DFT results

the study of adsorption in HSE06+D4 (starting from r2SCAN's structures) run on TbCu4Ag [F-43m], (111) surface finished: energy change on sulfur adsorption using the HSE06 hybrid functional with Grimme's D4 dispersion = -3.15 eV
the study of adsorption in HSE06+D4 (starting from r2SCAN's structures) run on Cu3As(111) surface [Pm-3m] finished: energy change on sulfur adsorption using the HSE06 hybrid functional with Grimme's D4 dispersion = -0.69 eV